- Pnma MoO3(100) on P-4m2 InGaP2(100) [zincblende (110)]: r2SCAN+rVV10 work per unit area to separate the interface into two free surfaces 0.436 J/m2, minimum interfacial distance 2.29 Å, dipole-induced potential shift at the interface 1.17 eV
- Fm-3m LaN(100) on Pnma Sb2S3(100): r2SCAN+rVV10 with HSE06 band edges VBO (LaN relative to Sb2S3) 1.20 eV, CBO (LaN relative to Sb2S3) 0.0607 eV
- cubic InAs(110)/cubic GaP(110): r2SCAN+rVV10 work per unit area to separate the interface into two free surfaces 0.808 J/m2, minimum interfacial distance 2.34 Å, dipole-induced potential shift at the interface -0.253 eV
- tetragonal CaC2 (calcium carbide) [I4/mmm]: r2SCAN+rVV10 density ρ 2.26 g/cm3, E_hull (compound itself excluded from the hull) 106 meV/atom, cohesive energy 6.02 eV atom⁻¹; vs measured: density = 2.22 g/cm³ (specific gravity)
- Cmcm YGe3(001) on R-3m RbTmO2(0001): r2SCAN+rVV10 minimum interfacial distance 3.56 Å, dipole-induced potential shift at the interface 2.53 eV
- P63/mmc Mg(10-11) on Fm-3m TiC(100): r2SCAN+rVV10 work per unit area to separate the interface into two free surfaces 2.19 J/m2, minimum interfacial distance 2.16 Å, Φ(Mg) − Φ(TiC) -0.776 eV
- InAs/In0.625Ga0.375As on InAs(001): HSE06+SOC CBO (In0.625Ga0.375As relative to InAs) 0.0333 eV, VBO (InAs relative to In0.625Ga0.375As) -0.136 eV, computed band gap of InAs 0.300 eV, computed band gap of In0.625Ga0.375As 0.197 eV
- orthorhombic zinc germanium nitride [Pna21]: DD-r2SCANH with spin-orbit coupling energy by which the lowest direct gap exceeds the band gap with the DD-r2SCANH functional 0.00 eV
- rhombohedral Y2Hf2N3 [R-3m]: DFT (r2SCAN) E_hull (compound itself excluded from the hull) 40 meV/atom, cohesive energy 6.72 eV atom⁻¹, Fermi-level density of states 0.32 per eV per atom
- Pca21 ZrO2(110) on Fm-3m KI(100), fit 2: r2SCAN+rVV10 work per unit area to separate the interface into two free surfaces 0.762 J/m2, minimum interfacial distance 2.58 Å, dipole-induced potential shift at the interface 0.325 eV
- hexagonal VB2(10-11)/bcc W(111): r2SCAN+rVV10 work per unit area to separate the interface into two free surfaces 4.24 J/m2, minimum interfacial distance 2.05 Å, Φ(VB2) − Φ(W) 0.464 eV
- fcc Al(111) contact on orthorhombic GeSe(100): r2SCAN+rVV10 with HSE06 band edges (remark: this method failed a lab check: a barrier's change between two metals on one substrate) ΦBn 0.616 eV, ΦBp 0.716 eV